crystal  symmetry  functional  single-crystal elastic constant C44 [GPa]  Poisson's ratio (Voigt–Reuss–Hill average)  longitudinal wave speed cL in a polycrystal [km s⁻¹]  transverse sound velocity vt of the polycrystalline aggregate [km s⁻¹]  Debye temperature from elastic wave velocities [K]
SnPt2AlSr  I-4m2  PET-MAD-S 1.6 (machine-learned potential)  37.62  0.357  3.797  1.793  215.8